DFT results

We ran DFT-PBEsol on orthorhombic Al4C2Fe3MnY2 in Fmmm and found that its min. optical phonon freq. at Γ (imag. as negative) is 80.31 cm^-1. When rhombohedral MgSSeZn in R3m is calculated with DFT-PBEsol, the min. optical phonon freq. at Γ (imag. as negative) is 38.24 cm^-1, the one-third of the trace of the high-frequency dielectric tensor is 5.570, the polarization-averaged long-wavelength refractive index is 2.360 and the Δn (ne − no) is -0.054.